DFT results

Pb3SnS4 (C2/m), +0.75% biaxial strain in the (001) plane / DFT-r2SCAN / volume per atom: 26.4 A^3/atom